hydroxyl-terminated α-Al2O3(0001) at a bridging OH coverage of 15.3 nm⁻², O atom (in CH3O3S; bonded to S, and to Al of the surface; accepting an H bond from O) of the adsorbed product of the step OH* + MeSO3H → O3SMe* + H2O, coverage 0.73 per nm² | r2SCAN ΔSCF on r2SCAN+rVV10 geometries (remark: not checked against measurements; the product may have lower forms) | O 1s binding energy shift relative to O bonded to S in gas-phase methanesulfonic acid -1.84 eV | initial-state part of the O 1s shift (relative to O bonded to S in gaseous MeSO3H) -0.37 eV | final-state (screening) part of the O 1s shift (relative to O bonded to S in gaseous MeSO3H) -1.47 eV
(010)-oriented monoclinic HfO2 between two (001)-oriented TiN electrodes, O atom (bonded to 1 Hf at 1.94 Å, 1 Ti at 2.00 Å and 1 Y at 2.10 Å; bonded to the added Y; 1.9 Å into the monoclinic HfO2(010) from the electrode's outer plane) at Y on Hf's site (2.8 Å into the monoclinic HfO2(010) from the electrode's outer plane) in a stack | r2SCAN ΔSCF (remark: atoms' shifts narrowly missed their lab check; one small model of the interface; the stack has a lower, rebuilt form) | XPS binding-energy shift of O 1s from the same atom's defect-free value -0.57 eV
Ir(111) (clean surface), O atom (bonded to 3 Ir of the surface) of reacted N2O (split into N2 (on Ir) and O (on Ir)), coverage 0.98 per nm² | PBEsol ΔSCF on r2SCAN+rVV10 geometries (remark: not checked against measurements; other products may be lower) | O 1s binding energy shift relative to O bonded to N in gas-phase N2O (work function of the adsorbate-free surface added) -5.68 eV
SiO2 (amorphous, Si-CH3 coverage 4.1 nm⁻²), O atom (in a molecule with no bond to the surface; bonded to C and Hf) of intact adsorbed Hf(MeCp)2Me(OMe), coverage 0.69 per nm² | PBEsol ΔSCF on r2SCAN+rVV10 geometries (remark: not checked against measurements; one small patch, and a learned potential made the glass) | core-level O 1s binding-energy shift (relative to O bonded to C and Hf in gaseous Hf(MeCp)2Me(OMe)) -0.80 eV
Si(001) with an overlayer of SiO2 (model 3), O atom (bonded to 2 Si at 1.61 to 1.68 Å with an angle of 134°; 3.3 Å from the defect's centre; 0.8 Å into the amorphous SiO2 from the interface) at a Si dangling bond (backed by three Si) (charge -1; 0.6 Å into the Si from the interface) in a stack | r2SCAN ΔSCF on HSE06 geometries (remark: atoms' shifts narrowly missed their lab check; one small model of the interface) | XPS binding-energy shift of O 1s from the same atom's defect-free value -0.57 eV
amorphous In-Ga-Zn oxide (In:Ga:Zn = 1:3:2), O atom (neighbours Zn at 1.91 Å (which has 4 O), Zn at 1.93 Å (4 O), Zn at 2.01 Å (4 O), Ga at 2.23 Å (5 O)), defect-free, quenched sample 5 | r2SCAN ΔSCF (remark: not checked against measurements; a learned potential made the glass) | O 1s core-level binding energy shift relative to the O average in the defect-free film -0.50 eV
all-amorphous HfO2-on-SiO2 stack, O atom (bonded to 3 Hf at 2.04 to 2.09 Å; 2.2 Å from the defect's centre; 5.2 Å into the amorphous HfO2 from the interface) at an O vacancy (charge +1; spin moment 1 μB; 5.5 Å into the amorphous HfO2 from the interface) in a stack | HSE06 ΔSCF (remark: atoms' shifts narrowly missed their lab check; one small model of the interface; the mean of any spin-split line) | oxygen 1s binding energy minus its average over the interior of the amorphous HfO2 lacking the defect 0.22 eV
(111) facet of MgO, hydroxylated to 13.1 bridging OH per nm², O atom (in CH3O3S; bonded to S, and to 3 Mg of the surface) of the adsorbed product of the step OH* + MeSO3H → O3SMe* + H2O, coverage 1.09 per nm² | r2SCAN ΔSCF on r2SCAN+rVV10 geometries (remark: not checked against measurements; the product may have lower forms) | O 1s binding energy shift relative to O bonded to S in gas-phase methanesulfonic acid -2.89 eV | initial-state part of the O 1s shift (relative to O bonded to S in gaseous MeSO3H) -1.48 eV | final-state (screening) part of the O 1s shift (relative to O bonded to S in gaseous MeSO3H) -1.41 eV